First-principles data

GaN (gallium mononitride), Fe–F defect pair (Fe_{Ga}–F_{N}), charge +1, spin 2, about Cs symmetry, nucleus: Fe with 3 N at 1.94 to 1.95 Å, part of the defect and with the most spin by r2SCAN on HSE06 geometries (remark: transition-metal guests' couplings missed their lab check; the orbital term is left out, and may be large) → isotropic ⁵⁷Fe hyperfine coupling a -12.8 MHz, axial ⁵⁷Fe hyperfine coupling b (A∥ = a + 2b) -4.20 MHz